Computed values

HfZrCl8 (P2) was studied in LDA, where its energy of mixing from HfCl4 and ZrCl4 in the P-1 structure equals -0.158 meV/atom.